crystal	space group	theory	result
Zr4AlN2	Cmcm	r2SCAN	r2SCAN plasma frequency 3.27 eV; line resistivity at 8 nm linewidth and 300 K (square cross-section, r2SCAN) 29.6 μΩ-cm; Ziman resistivity ρe-ph at T = 77 K (r²SCAN) 4.51 μΩ-cm; τ_Drude (300 K, r2SCAN) 11.1 fs; temperature coefficient of the phonon-limited resistivity at 300 K in r2SCAN 0.408 % per K; maximum-to-minimum directional resistivity ratio from the r²SCAN functional 3.92
CsNd3Se4	P6_3/mmc	r2SCAN	r2SCAN plasma frequency 3.06 eV; resistivity due to phonon scattering at 77 K, calculated with Ziman's formula 25.31 μΩ-cm; τ_Drude (300 K, r2SCAN) 4.5 fs; temperature coefficient of the phonon-limited resistivity at 300 K in r2SCAN 0.342 % per K; maximum-to-minimum directional resistivity ratio from the r²SCAN functional 7.97; r2SCAN electron-phonon resistivity at 300 K in the lowest-resistivity direction 82.78 μΩ-cm